Crystal & System & Method & Remark & net Bader charge of the tin atom under attack [e] & net Bader charge on the departing O [e] \\
\hline
amorphous ZnSnO3 & reaction Sn-O + HF → Sn-F + H-O of one molecule with one Sn-O bond, at one 2.05 Å bond picked for a low transition state, with the attacked Sn bonded to 6 O, and the leaving O to 3 Sn at angles of 109° and 144° to the bond, before the molecule comes & r2SCAN+rVV10 & a learned potential made the glass & 2.55 & -1.30 \\